Rh2PdSn (I4/mmm, no. 139) | r2SCAN meta-GGA | unscreened plasma energy of free electrons 4.97 eV | least unscreened plasma energy over polarisations 4.47 eV | lowest plasmon 20.59 eV | plasmonic quality −ε1/ε2 at 633 nm 0.37 | sunlight absorbed by an opaque piece 36 % | daylight through a 10 nm film 23 %
YIrB4 (I4/mmm, no. 139) | r2SCAN meta-GGA | unscreened plasma energy of free electrons 2.33 eV | least unscreened plasma energy over polarisations 2.18 eV | lowest plasmon 20.83 eV | sunlight absorbed by an opaque piece 57 % | daylight through a 10 nm film 27 % | width of hyperbolic range 0.00 eV
Y4In2CN (P-3m1, no. 164) | r2SCAN meta-GGA | electrons per atom (filled shells, Y 4d) 1.8 | band centre from the Fermi level (filled shells, Y 4d) -2.11 eV | electrons per atom (filled shells, In 5s) 1.3 | band centre from the Fermi level (filled shells, In 5s) -4.88 eV | electrons per atom (filled shells, In 5p) 2.2 | band centre from the Fermi level (filled shells, In 5p) -1.48 eV
La3Pd13B2 (P6/mmm, no. 191) | r2SCAN meta-GGA | elastic constant (C11) 218 GPa | elastic constant (C12) 110 GPa | elastic constant (C13) 88.7 GPa | elastic constant (C33) 244 GPa | elastic constant (C44) 40.7 GPa
HfV4B2 (Cmmm) | r2SCAN meta-GGA | elastic constant (C11) 294 GPa | elastic constant (C12) 96.8 GPa | elastic constant (C13) 221 GPa | elastic constant (C22) 434 GPa | elastic constant (C23) 88.3 GPa | elastic constant (C33) 287 GPa
C7H5KOS (C2/c) | r2SCAN+rVV10 | bulk modulus 15 GPa
C6H14CuN2O6 (P2_1, no. 4) | r2SCAN+rVV10 | field gradient Vzz (Cu) -8.86 ×10²¹ V/m² | field gradient's asymmetry (Cu) 0.15 | quadrupole coupling size (Cu) 47.1 MHz | highest NQR line (Cu) 23.7 MHz
Cs4EuMg3F12 (R-3m) | r2SCAN meta-GGA | energy above hull 0.0 meV/atom | cohesive energy 4.57 eV/atom | density 4.64 g/cm³
K2CeHgS4 (P2/m, no. 10) | r2SCAN+rVV10 | hole mass (along b) 0.50 m_e | hole mass (at 13° from [101]) 3.6 m_e | hole mass (at 8° from [10−1]) 16 m_e
SrPtP (P2_13, no. 198) | r2SCAN meta-GGA | wavelength (dip in reflectance) 630 nm | reflectance (dip in reflectance) 34 %
Ba2CrPuO6 (Fm-3m) | HSE06 hybrid DFT | calculated least direct gap 2.72 eV
NiRuS4 (P2_1/c, no. 14), 99Ru Mössbauer spectrum | r2SCAN meta-GGA | isomer shift against Ru metal (Ru) -0.47 mm/s
NaUIBr4 (C2/m) | HSE06 hybrid DFT | calculated band gap 2.91 eV
La4RhAgAu2 (R-3m, no. 166) | r2SCAN meta-GGA | field gradient Vzz (Rh) 5.12 ×10²¹ V/m² | field gradient's asymmetry (Rh) 0.00 | field gradient Vzz (Ag) -2.79 ×10²¹ V/m² | field gradient's asymmetry (Ag) 0.00
Na3Sc3HfO8 (R-3m, no. 166) | r2SCAN meta-GGA | distance to the next valence band 0.00 eV
La2Pt2SbP (P3m1, no. 156) | r2SCAN meta-GGA | mean Bader charge (La) 1.69 e | mean Bader charge (Pt) -1.13 e | mean Bader charge (Sb) -0.28 e | mean Bader charge (P) -0.84 e